Simulation summary

YAl3N4 [Cm] was studied in MACE-MPA-0 (machine-learned potential), where its energy of formation equals -1.3 eV/atom. L12 TaCo₃ [Pm3̄m] was studied in DFT-PBEsol, where its energy of formation equals -0.2 eV/atom. In₈PN₃As₄ [R3m] was studied in DFT-PBE (remark: doubtful: it includes the strain energy of another functional's geometry), where its energy of formation equals 0.0 eV/atom. BaSr2HfTi2O9 [P-3m1] was studied in SevenNet-l3i5 (machine-learned potential), where its energy of formation equals -3.2 eV/atom. Ni₂GeSi [Pmm2] was studied in DFT-PBEsol, where its energy of formation equals -0.4 eV/atom. Within DFT-PBE, PtPdSi₂ [Pmn2₁] (remark: doubtful: it includes the strain energy of another functional's geometry) is found to have an energy of formation of -0.5 eV/atom. Within rVV10, an atomically thin sheet of gamma-gallium selenide [R3m] (1 layer) is found to have an energy of formation of -0.5 eV/atom. Within DFT-r2SCAN, Hf₂TaW₂C₅ [C2/m] is found to have an energy of formation of -0.6 eV/atom. SrZn₂Si₂ [Imm2] was studied in MACE-MPA-0 (machine-learned potential), where its energy of formation equals -0.2 eV/atom. Within LAK, Sn2GeCSi8 [Cm] (remark: doubtful: it includes the strain energy of another functional's geometry) is found to have an energy of formation of 0.4 eV/atom. HgZn₄S₅ [R3m] was studied in DFT (LDA) (remark: doubtful: it includes the strain energy of another functional's geometry), where its energy of formation equals -0.8 eV/atom. Ti₅VN₆ [C2/m] was studied in DFT-r2SCAN, where its energy of formation equals -1.8 eV/atom. Within PET-OMat-S (machine-learned potential), HgZn₃S₂Se₂ [Amm2] is found to have an energy of formation of -0.6 eV/atom. Within DFT-PBEsol, dihafnium sulfide [P6₃/mmc] is found to have an energy of formation of -1.1 eV/atom. Within DFT (LDA), Lu₂Fe₃NiB₄C₂ [C222] is found to have an energy of formation of -0.5 eV/atom. Sr₂CrO₄Cl [Pbcm] was studied in DFT-PBEsol, where its energy of formation equals -2.6 eV/atom. Pt₂GeSi [Pmc2₁] was studied in DFT-PBEsol, where its energy of formation equals -0.6 eV/atom. CaAgAs [P-62m] was studied in DFT-PBEsol, where its energy of formation equals -0.8 eV/atom. Within DFT-PBEsol, MnGeCl₆ [R3] (remark: doubtful: it includes the strain energy of another functional's geometry) is found to have an energy of formation of -0.9 eV/atom. Within MACE-MPA-0 (machine-learned potential), TaMo₂ [Cmcm] is found to have an energy of formation of -0.2 eV/atom. Within r2SCAN+rVV10, an atomically thin sheet of HfPtS₂Te₂ [Pm] (1 layer) (remark: doubtful: it includes the strain energy of another functional's geometry) is found to have an energy of formation of -0.8 eV/atom. Na3I2Cl [C2/c] was studied in DFT-PBE (remark: doubtful: it includes the strain energy of another functional's geometry), where its energy of formation equals -1.5 eV/atom. Within DFT-PBE, BaSnS₂ [P2₁/c] is found to have an energy of formation of -1.3 eV/atom. Within DFT-PBE, LaPd2Ge2 [I4/mmm] is found to have an energy of formation of -0.8 eV/atom.